Calculated properties

matlockite-type CaFBr, neutral oxygen interstitial defect (O_i), 24-atom supercell, referenced to the pure elements by MACE-MPA-0 (machine-learned potential) (remark: doubtful: it relaxed to a cell whose proportions differ from the given one's by over 8%) -> energy of formation 0.08 eV
Si3C (P-4m2), neutral carbon-site vacancy (VC), 32-atom simulation cell, Si-rich chemical potentials by r2SCAN meta-GGA (remark: doubtful: it includes the strain energy of another functional's geometry) -> energy of formation 2.64 eV
WGe2SiO8 (Cmm2), neutral O vacancy (site 2 of 4), 24-atom cell, from the pure elements by r2SCAN meta-GGA -> energy of formation 4.66 eV
Mo2S3Se (P3m1), neutral interstitial sulfur (S_i), 24-atom supercell, referenced to the pure elements by PET-OMat-S (machine-learned potential) (remark: doubtful: it includes the strain energy of another functional's geometry) -> energy of formation 3.41 eV
CaCd3 (Pm-3m), neutral interstitial cadmium (Cd_i), 32-atom simulation cell, Cd-rich chemical potentials by PET-OMat-S (machine-learned potential) -> energy of formation -0.67 eV
W4GeSi7 (Amm2), neutral W vacancy (next to 3 Ge and 7 Si), 36-atom cell, from the pure elements by DFT (PBEsol) -> energy of formation 2.62 eV
TiVCo2Si2 (Pmn2_1), neutral titanium-on-vanadium antisite (Ti_V), 24-atom supercell, referenced to the pure elements by optB86b-vdW (remark: doubtful: it includes the strain energy of another functional's geometry) -> energy of formation -0.74 eV
Ga2Al2BP5 (Cm), neutral phosphorus-site vacancy (VP) (next to 3 B and 1 Ga), 30-atom supercell, referenced to the pure elements by PBE+D3(BJ) (remark: doubtful: it includes the strain energy of another functional's geometry) -> energy of formation 2.67 eV
InAl2N3 (Cmc2_1), neutral nitrogen-site vacancy (VN) (next to 3 Al and 1 In), 24-atom supercell, referenced to the pure elements by r2SCAN meta-GGA -> energy of formation 5.05 eV
Hf3ZrO8 (Pmm2), neutral oxygen-site vacancy (VO) (site 3 of 6), 24-atom supercell, referenced to the pure elements by SevenNet-l3i5 (machine-learned potential) -> energy of formation 6.16 eV
SnSiGe2 (Pmn21), neutral Ge-on-Si antisite, 32-atom cell, from the pure elements by DFT (PBE) (remark: doubtful: it includes the strain energy of another functional's geometry) -> energy of formation -0.03 eV
wurtzite magnesium telluride, neutral lithium interstitial defect (Li_i), 36-atom simulation cell, Te-rich chemical potentials by SevenNet-l3i5 (machine-learned potential) -> energy of formation -0.55 eV
tetragonal LaOF (P4/nmm), neutral F vacancy, 24-atom cell, from the pure elements by SevenNet-0+D3(BJ) (machine-learned potential) -> energy of formation 6.16 eV
GeSi4 (R3m), neutral germanium-site vacancy (VGe) (site 2 of 2), 30-atom simulation cell, Si-rich chemical potentials by SevenNet-0 (machine-learned potential) -> energy of formation 2.25 eV
SiSn (F-43m), neutral lithium interstitial defect (Li_i), 32-atom simulation cell, Sn-rich chemical potentials by PBE+rVV10L (remark: doubtful: it includes the strain energy of another functional's geometry) -> energy of formation 0.15 eV
Ge3Si3N8 (R-3m), neutral nitrogen-site vacancy (VN) (next to 1 Ge and 3 Si), 28-atom supercell, referenced to the pure elements by DFT (PBEsol) (remark: doubtful) -> energy of formation 3.95 eV